Computed values

r2SCAN+D4 gives AgCuZnSiTe2Se2 in No. 1 an E_f of -0.3 eV per atom.
MACE-MPA-0 (machine-learned potential) gives SrPbHf2S4O2 in Imm2 an E_f of -2.0 eV per atom.
vdW-DF3-opt1 predicts that Mg2PdIn in No. 123 has an E_f of -0.4 eV per atom.
MACE-MPA-0 (machine-learned potential) predicts that Ti3Si5 in P-62m has an E_f of -0.4 eV per atom.
HSE06 predicts that Al7As5Sb2 in R3m has an E_f of -0.5 eV per atom.
rSCAN gives TiVGe in No. 25 (remark: doubtful: it includes the strain energy of another functional's geometry) an E_f of -0.5 eV per atom.
TPSS predicts that CaRh2Zn2B in No. 123 has an E_f of -0.4 eV per atom.
PET-OMAD-S (machine-learned potential) gives ordered PbS0.75Te0.25 in No. 160 an E_f of -0.3 eV per atom.
PBEsol predicts that Hf2N in R-3m has an E_f of -1.3 eV per atom.
HSE06 gives Pb2LaNbO6 in I4/m an E_f of -2.3 eV per atom.
PBEsol predicts that Pt3Pd3Ag3InGa2 in No. 35 has an E_f of -0.4 eV per atom.
HSE06 gives Ta3Se2 in I4/mmm (remark: doubtful: it includes the strain energy of another functional's geometry) an E_f of -0.6 eV per atom.